Calculations on Au (Fm-3m) (-1.5% biaxial strain in the (111) plane) with DFT-PBEsol yield a phonon resistivity ρph perpendicular to c at T = 300 K of 2.181 micro-ohm cm, a c-axis ρe-ph at 300 K of 2.469 micro-ohm cm, a λ of 0.161 and a 300 K electron mean free path of 38.14 nm. Experiment gives unstrained Au (Fm-3m) a resistivity of 2.4 μΩ cm (300 K) and an electron–phonon coupling constant of 0.13 (femtosecond pump-probe reflectivity).
With DFT (r2SCAN), we obtain for MgMoPd₆ (No. 123) a phonon resistivity ρph perpendicular to c at T = 300 K of 23.52 micro-ohm cm, a c-axis ρe-ph at 300 K of 120.0 micro-ohm cm, a λ of 0.209 and a 300 K electron mean free path of 10.67 nm.
With DFT-PBEsol, we obtain for TiTaN (No. 123) a phonon resistivity ρph perpendicular to c at T = 300 K of 17.56 micro-ohm cm, a c-axis ρe-ph at 300 K of 19.41 micro-ohm cm, a λ of 0.314 and a 300 K electron mean free path of 8.708 nm.
With DFT (r2SCAN), we obtain for Zr4AgGa (I422) a phonon resistivity ρph perpendicular to c at T = 300 K of 167.8 micro-ohm cm, a c-axis ρe-ph at 300 K of 58.49 micro-ohm cm, a λ of 0.586 and a 300 K electron mean free path of 2.510 nm.